First-principles data

r2SCAN+rVV10 run on Cd₃Zn₂S₃Te₂ (No. 119), neutral Zn vacancy defect, 30-atom cell, from the pure elements finished: formation energy E_f = 2.9 eV
HSE run on (001)-oriented CaBi₂O₄ surface (No. 12), 18.3 Å film finished: E_vac − E_CBM = 3.1 eV
HSE06+D3(BJ) run on Hf₂TaSe₄Te₂ (No. 12), 2D form, 1 layer (remark: doubtful) finished: WF = 4.8 eV
GGA-PBEsol run on LaSb, (110)-cut slab, about 15 Å thick, with Lu for the outermost La finished: WF = 4.1 eV
MACE-MPA-0 (machine-learned potential) run on NiGe₂ (No. 225) finished: lowest Γ-point phonon frequency excluding acoustic modes (imaginary reported as negative) = 168.8 1/cm
r²SCAN run on La₂Zn₃GaGe₄ (No. 21), Ba-on-La substitution, 1 in 6 finished: DOS near E_F (about ±0.4 eV) = 0.284 states/eV per atom
HSE run on TiAl₂ (No. 12), Cd-on-Ti substitution, 1 in 18 finished: DOS near E_F (about ±0.4 eV) = 0.337 states/eV per atom
r²SCAN run on TaNbCr2B4 (Cm) finished: DOS near E_F (about ±0.4 eV) = 0.478 states/eV per atom, mixing energy relative to NbCrB₂ and TaCrB₂ in the Amm2 structure = -0.390 meV/atom
r²SCAN run on Zr2TiRh3 (Immm) finished: DOS near E_F (about ±0.2 eV) = 0.437 states/eV per atom
GGA-PBEsol run on Sc₂IrCu (No. 225), Zr-on-Sc substitution, 1 in 16 finished: ΔE_sub = 0.3 eV
HSE run on YCuP (I41md), (110) surface, 4.1 Å film finished: WF = 3.1 eV
r²SCAN run on Ca₂RuH₆ (No. 225) finished: E_f = -0.7 eV/atom
HSE run on Zr₄AgZn (No. 123), neutral Zn-on-Zr antisite defect (13-fold site), 24-atom cell finished: DOS near E_F (about ±0.4 eV) = 0.524 states/eV per atom
r²SCAN run on Li2MnSnSe4 (I-4), neutral Se vacancy, 32-atom cell finished: average outward displacement of the defect's nearest neighbors = 0.071 Å, largest displacement of a host atom = 0.673 Å
HSE run on (101)-oriented MgZr₅Zn₄ surface (No. 123), 6.5 Å film finished: DOS near E_F (about ±0.2 eV) = 0.617 states/eV per atom
HSEsol+SOC run on Rb₃OI (No. 194) finished: theoretical lowest direct band-gap energy E_dir = 2.016 eV
LDA run on Ag4Al5 (C2/m), neutral Al vacancy (next to 6 Ag and 6 Al), 27-atom cell, Ag-rich (remark: doubtful: it includes the strain energy of another functional's geometry) finished: formation energy E_f = 0.7 eV
HSE06+D3 run on GaSe₂ (No. 2), 2D form, 2 layers finished: cleaving energy = 0.2 J/m^2
SG4 run on Ta5Mo4 (P-3m1), V substituting for Ta (site 3 of 3), 1 in 20 (remark: doubtful: it includes the strain energy of another functional's geometry) finished: ΔE_sub = 0.2 eV
r2SCAN+D3(BJ) run on TaW₂S₄Se₂ (No. 8), neutral S vacancy defect (site 2 of 4), 27-atom cell, from the pure elements finished: formation energy E_f = 3.5 eV
rVV10 run on W₂MoVS₈ (No. 44), neutral S vacancy defect (site 2 of 4), 24-atom cell finished: DOS near E_F (about ±0.4 eV) = 0.251 states/eV per atom
HSE03 run on Ta₂Mo₂SSe₆I (No. 8), middle pair (remark: doubtful: it includes the strain energy of another functional's geometry) finished: pair interaction energy (negative = attractive) = 0.188 eV
HSE run on (110)-oriented WMoSi₂ surface (No. 99), 6.7 Å film (remark: doubtful: it includes the strain energy of another functional's geometry) finished: surface energy σ = 2.4 J/m^2
r²SCAN run on Ba₂CaUO₆ (No. 14), neutral Ba-on-U antisite defect, 40-atom cell, from the pure elements (remark: doubtful: it includes the strain energy of another functional's geometry) finished: formation energy E_f = 14.6 eV
HSE run on Ge2Si3 (C2/c) finished: volume per atom = 21 Å^3/atom
SCAN run on Al₂CO (No. 122), neutral interstitial He, 32-atom cell finished: theoretical largest eigenvalue gap in the neighborhood of the Fermi level = 2.309 eV, theoretical gap between the highest occupied and lowest unoccupied levels = 2.309 eV
r²SCAN run on MgV₂O₄ (No. 141), Cd-on-vanadium substitution, 1 in 8 finished: lattice constant a = 5.965 Å, lattice parameter c = 8.546 Å, doped-site bond distance d_avg, averaged over the 6 nearest neighbours = 2.248 Å, volumetric strain based on volume per atom = 3.419 %
r2SCAN+D3(BJ) run on Hf₂ZrVS₈ (No. 10), P-on-S substitution (next to 2 Hf and 1 V), 1 in 16 finished: DOS near E_F (about ±0.4 eV) = 0.152 states/eV per atom, spin polarization P close to the Fermi level = 50.15 %, total spin moment per cell = 1.004 μB, largest local spin magnetic moment μ_spin = 1.135 μB
GGA-PBEsol run on (112̄0)-oriented LaCuS₂ surface (No. 156), 8.1 Å film finished: E_vac − E_CBM = 2.5 eV
OFR2 run on BaSe₂O₅ (No. 15) (remark: doubtful: it includes the strain energy of another functional's geometry) finished: E_f = -1.5 eV/atom
GGA-PBEsol run on V₄GeSiN₂ (No. 187), neutral interstitial He, 32-atom cell finished: DOS near E_F (about ±0.4 eV) = 0.709 states/eV per atom
LDA run on Rb₂Si₂Se₅ (No. 15), neutral Se vacancy defect (site 3 of 6), 36-atom cell, from the pure elements (remark: doubtful: it includes the strain energy of another functional's geometry) finished: formation energy E_f = 1.5 eV